Computed values

With LDA, we obtain for ordered Ga0.5Al0.5BN2 in P3m1 an energy of formation of -1.1 eV per atom.

With SevenNet-0 (machine-learned potential), we obtain for ordered Ba0.5Sr0.5NbO3 in P4/mmm an energy of formation of -2.8 eV per atom.